{"compound": "amorphous oxide with a metal composition of In:Ga:Zn = 10:1:1", "system": "O atom (neighbours In at 2.08 Å (which has 5 O), In at 2.17 Å (5 O), In at 2.31 Å (6 O), In at 2.42 Å (6 O); 2.47 Å from the defect) at an O vacancy (charge +2; the missing O was bonded to 4 In; nearest metals In at 2.3 Å, In at 2.4 Å, In at 2.4 Å, In at 2.8 Å and In at 3.4 Å)", "method": "LAK ΔSCF on r²SCAN geometries", "remark": "not checked against measurements; a learned potential made the glass; without the cell's charged background, about 0.2 eV higher per unit of positive charge", "O 1s core-level shift (CLS) from the mean O binding energy in the pristine film [eV]": -0.05}
{"compound": "transition state of the gas-phase reaction Hf(MeCp)2(CH3)2 + cyclo[OSiH2OSiH2] → Hf(OSiH2OSiH2CH3)(MeCp)2(CH3)", "system": "singlet path; second reactant: a molecular model of a siloxane ring of two Si; surface modeled: silica", "method": "ωB97X-D3(BJ)", "forming Si–C bond length [Å]": 2.58, "MBO(Si···C) for the bond being formed": 0.26}
{"compound": "bare Ge(100) p(2×2) surface with tilted dimers", "system": "Zn atom (in C2H5Zn; bonded to C, and to Ge of the surface) of reacted ZnEt2 (split into C2H5Zn (on Ge) and C2H5 (on Ge)), adsorbate coverage of 0.78 per nm²", "method": "r²SCAN ΔSCF on r²SCAN+rVV10 geometries", "remark": "its lab check passed, but had no case like this; its calibration, in a metal, may not carry over; other products may be lower", "Zn 2p3/2 binding energy (referenced to the vacuum level of the adsorbate-free surface, calibrated to one measured line) [eV]": 1026.90}
{"compound": "a regular Si-O bond near the interface of amorphous SiO2 on amorphous InGaZnO4", "system": "0.1 Å into the amorphous InGaZnO4 from interface 2, total charge 0, reaction: Si-O + HF → Si-F + H-O", "method": "r²SCAN+rVV10 + transition-state theory with a kT/h prefactor", "remark": "one path at one site in one model; may include a change elsewhere in the stack; not checked against measurements", "base-10 logarithm of the zero-point-corrected forward rate in s⁻¹ at 125 °C": -5.5, "base-10 logarithm of the zero-point-corrected forward rate in s⁻¹ at 400 °C": 2.2, "decadic logarithm of the ZPVE-corrected rate constant of the reverse reaction in s⁻¹ at 125 °C": -2.2, "decadic logarithm of the ZPVE-corrected rate constant of the reverse reaction in s⁻¹ at 400 °C": 4.2}
{"compound": "amorphous form of In₂O₃", "system": "In atom (bonded to 6 O; to 5 O without the defect; 3.78 Å from the defect) at interstitial H (charge +1; as a hydroxyl; nearest metals In at 2.6 Å, In at 2.6 Å, In at 2.8 Å, In at 2.8 Å and In at 3.5 Å)", "method": "DFT-r2SCAN", "remark": "not checked against measurements; a learned potential made the glass; without the cell's charged background, about 0.2 eV higher per unit of positive charge; with the core hole its sign may differ", "initial-state chemical shift of the In 1s binding energy from its mean in the defect-free film [eV]": -0.33, "initial-state contribution to the In 1s binding energy shift, referenced to the same atom with no defect present [eV]": 0.09}
{"compound": "short-circuited Pt(001)/PbTiO₃(001)/Pt(001) capacitor with a tetragonal P4mm film", "system": "17 cation planes thick, ending in PbO, fcc Pt strained to fit the film, abrupt single-domain model, with Ca in place of all the outermost cations at its top interface, polarized toward the top interface", "method": "RPBE on r²SCAN+rVV10 geometries", "remark": "not checked against measurements; carriers spilled into the film in r2SCAN+rVV10, so barriers and fields reflect a pinned band edge, not the interface", "top-interface CBO shift from the stoichiometric-interface value [eV]": -1.09}
{"compound": "conversion of the ring species cyclo[C(CH₂)CHCHCHCH]* to cyclo[C(CH)CHCHCHCH]* with release of H* onto Ir(211)", "method": "rev-vdW-DF2", "remark": "this method missed its lab check", "intrinsic activation energy of the surface step, from the adsorbed reactant [eV]": 0.82, "transition-state energy relative to the gas-phase reactant [eV]": -3.23}
{"compound": "Hf(NH₂)I₂* → Hf(NH)I₂* + H* on Hf/N-terminated HfN(100)", "method": "harmonic transition-state theory on rev-vdW-DF2", "remark": "this method missed its lab check on barriers; the program warned about an electronic state; the barrier may be too low, as DFT didn't follow the whole path", "log₁₀ of the forward rate constant kf (s⁻¹) at 200 °C": 7.7, "log₁₀ of the forward rate constant kf (s⁻¹) at 300 °C": 8.6, "log₁₀ of the forward rate constant kf (s⁻¹) at 400 °C": 9.3, "log10 of the site-normalized backward rate constant in s⁻¹ at unit coverages, 300 °C": 4.2}
{"compound": "amorphous In-Ga-Zn oxide (In:Ga:Zn = 3:1:2)", "system": "Zn atom (bonded to 4 O; to 5 O without the defect; 3.61 Å from the defect) at an O vacancy holding one H (charge -1; as H on metal; the missing O was bonded to 2 In, 1 Ga and 1 Zn; nearest metals Zn at 1.9 Å, Ga at 2.0 Å, In at 2.1 Å, In at 2.4 Å and Ga at 3.4 Å)", "method": "DFT-r2SCAN", "remark": "such values missed their lab check; a learned potential made the glass; it may ionize in a larger cell; metals trap two of the electrons, and in HSE06 such forms are almost never as stable as charge +1", "⁶⁷Zn NQCC (C_Q) [MHz]": 18.8, "ηQ": 0.35}
{"compound": "an extra La atom in amorphous SiOₓ with x = 1.5", "system": "charge +1, mean over cells' lowest sites", "method": "DFT-r2SCAN", "remark": "this method missed its lab check; the glass is a bond-switching model", "d_min(La–X), X = any neighbouring atom [Å]": 2.10}
{"compound": "N in place of O in the a-Al₂O₃ stack between W(110) electrodes, with an added 6.2 O/nm²", "system": "1.2 Å from the outermost atomic plane of the electrode at interface 1, coordinated by 1 Al and 3 W, 8.8×10¹³ cm⁻²", "method": "DFT-r2SCAN", "remark": "one site in one model; not checked against measurements", "defect formation energy, EF set by the metal electrode, μ from the total energies of the N₂ and O₂ molecules [eV]": 2.06}
{"compound": "the reaction HBr* → Br* + H* on Al/Sc-terminated Al3Sc(111)", "method": "harmonic transition-state theory on RPBE//rev-vdW-DF2", "remark": "the saddle is mainly another motion than the bond's breaking", "log10 of the site-normalized backward rate constant in s⁻¹ at unit coverages, 300 °C": -1.0, "log10 of the reactive uptake coefficient per gas-surface collision at T = 300 °C": -1.2}
{"compound": "vapor-phase oxidative addition (OA) step Ru(CO)₄ + CH₃CH₂I → Ru(C₂H₅)I(CO)₄", "method": "ωB97X-D3(BJ)", "Hirshfeld atomic charge q(Ru) in the product [e]": 0.27}
{"compound": "amorphous indium gallium zinc oxide (In:Ga:Zn = 3:1:1 in atomic ratio) with interstitial hydrogen", "method": "DFT-r2SCAN", "remark": "a learned potential made the glass; not checked against measurements", "std. dev. over sites of the lowest single-hop barrier for the proton to move to another O, charge +1 [eV]": 0.23}
{"compound": "clean MgO(100) with adsorbed OH", "system": "molecularly adsorbed at 0.71 per nm²", "method": "r²SCAN+rVV10", "shortest bond from adsorbate O to surface Mg [Å]": 2.21, "largest-magnitude change in O-H bond length on adsorption (signed) [Å]": -0.009}
{"compound": "reaction Mo(acac)* → Mo(CH3C(O)CHC(CH2)O)* + H* on Mo(321)", "system": "acac: acetylacetonate", "method": "rev-vdW-DF2", "C–H distance in the transition state, breaking bond [Å]": 1.41, "ν‡ (magnitude of the imaginary frequency, fixed slab) [cm-1]": 852, "Q_ads^TS (Bader, net) [e]": -1.28, "ZPE(TS) − ZPE(reactant state) [eV]": -0.13}